Al1 B4 Ta3 (space group Pmmm, no. 47)
functional: r²SCAN
shortest B–B bond length: 1.81 Å
shortest Ta–B bond length: 2.36 Å
shortest Al–B bond length: 2.40 Å

Ba2 Cu1 Ge3 Pd4 (space group P$\bar{4}$m2, no. 115)
functional: r²SCAN
interband part of Im ε(ω) at a photon energy of 0.5 eV: 72
interband part of Im ε(ω) at a photon energy of 0.75 eV: 41
interband part of Im ε(ω) at a photon energy of 1 eV: 26
interband part of Im ε(ω) at a photon energy of 1.25 eV: 18
interband part of Im ε(ω) at a photon energy of 1.5 eV: 15
interband part of Im ε(ω) at a photon energy of 2 eV: 11

Co1 Ni2 Zr8 (space group I4/mmm, no. 139)
functional: r²SCAN
mean net atomic charge of Zr from Bader analysis: 0.63 e
mean net atomic charge of Co from Bader analysis: -1.98 e
mean net atomic charge of Ni from Bader analysis: -1.40 e

Rb2VPoSe2 (space group C2/m)
functional: r²SCAN+rVV10
volume per atom: 35.8 Å³/atom

Cl6 Cs1 In3 K2 (space group C2/m, no. 12)
functional: r²SCAN+rVV10
In 5p PDOS per atom integrated over occupied states: 0.8
Cl 3p PDOS per atom integrated over occupied states: 5.6
mean energy of the filled chlorine 3p states measured from the valence band edge: -2.73 eV

V4Mn3Co (space group Pmmm)
functional: r²SCAN
E$_{form}$: -0.17 eV atom⁻¹

Al4 Cu4 Sr3 (space group I$\bar{4}$3m, no. 217)
functional: r²SCAN
reflectance at 450 nm: 52 %
reflectance at 550 nm: 59 %
reflectance at 633 nm: 60 %
reflectance at 650 nm: 60 %

K3Na2TcO6 (space group C2/m)
functional: r²SCAN
sodium electric field gradient (V$_{zz}$): 1.06 ×10²¹ V/m²
asymmetry parameter η of the Na EFG tensor: 0.18
Na quadrupolar coupling constant C$_{Q}$ (absolute value): 2.67 MHz
highest nuclear quadrupole resonance frequency of sodium: 1.34 MHz
technetium electric field gradient (V$_{zz}$): 0.83 ×10²¹ V/m²
asymmetry parameter η of the Tc EFG tensor: 0.12

As1 F5 Sr1 (space group Pbcm, no. 57)
functional: r²SCAN
r²SCAN energy gap without spin-orbit interaction: 5.85 eV

Co1 F4 Rb1 (space group P$\bar{1}$, no. 2)
functional: r²SCAN+U
shortest Co–F bond length: 1.80 Å
shortest Rb–F bond length: 2.87 Å

Cu1 N4 Ti8 (space group C2/m, no. 12)
functional: r²SCAN
DOS at E$_{F}$: 0.55 per eV per atom

Au1 Ge1 Nd1 (space group P6$_{3}$mc, no. 186)
functional: r²SCAN
DOS at E$_{F}$: 0.26 per eV per atom

Ge2 Ni1 Pd3 (space group Ibam, no. 72)
functional: r²SCAN
mean Ni Bader volume: 11.3 Å3
mean Pd Bader volume: 16.4 Å3
mean Ge Bader volume: 13.3 Å3

Ge2 Mn2 Y1 (space group I4/mmm, no. 139)
functional: r²SCAN
Ge 4p PDOS per atom integrated over occupied states: 3.4
germanium 4p band centre (filled states only, Fermi level at zero): -3.37 eV

NiMnI4 (space group R-3m)
functional: r²SCAN+U+rVV10
magnetization M: 0.50 Bohr magnetons per atom

L12 FePd$_{3}$
functional: r²SCAN
interband part of Im ε(ω) at a photon energy of 3 eV: 14
interband part of Im ε(ω) at a photon energy of 5 eV: 5.1

Al1 Nb5 Ta2 (space group I4/mmm, no. 139)
functional: r²SCAN
mean Ta Bader volume: 18.7 Å3
mean Nb Bader volume: 17.9 Å3
mean Al Bader volume: 16.1 Å3

Eu1 Li1 O6 Sr1 Te1 (space group Pc, no. 7)
functional: r²SCAN
E$_{form}$: -2.37 eV atom⁻¹

Sr2Pt5Ga4 (space group Fmmm)
functional: r²SCAN
CIELAB lightness L*: 81
a* value: -2
b*: 8
CIELAB chroma C*: 9

Ag14InSb (space group Amm2)
functional: r²SCAN
DOS at E$_{F}$: 0.25 per eV per atom

C$_{15}$H$_{13}$N$_{5}$O$_{2}$ (space group Pc, no. 7)
functional: r²SCAN+rVV10
shortest C–C bond length: 1.38 Å

La4IrAu2 (space group C2/m)
functional: r²SCAN
C46: -1.4 GPa

Ge2 Mn1 O1 S6 Sr2 (space group P$\bar{4}$2$_{1}$m, no. 113)
functional: r²SCAN
maximum sphere-projected spin moment: 4.18 μB
altermagnetic stabilisation energy, min E$_{other}$ − min E$_{AM}$: 0.7 meV per magnetic atom

Al2 Ga12 Zn5 (space group C2/m, no. 12)
functional: r²SCAN
calculated energy band gap: 0.00 eV